Computed values

Formula  Space group  System  Method  Result
Fe2CoNi  P4/mmm, no. 123  -  PBE  DOS within ~0.4 eV of EF 1.039 states/eV per atom; spin polarization P close to the Fermi level -64.32 %; max. atomic spin moment ms 2.655 Bohr magnetons
SrCa2Cu3O6  P2/m, no. 10  F replacing O (F_{O}) (site 1 of 2), 1 out of 12  r2SCAN  energy of substitution -1.4 eV